Compound	Symmetry	Theory	Result
LiNi$_{2}$IO$_{6}$	R3, no. 146	DFT (r2SCAN)	volume 10.4 Å³ per atom
ThTeF2	Pmmn	DFT (PBEsol)	lowest optical phonon at the zone centre (negative if imaginary) 65.37 cm⁻¹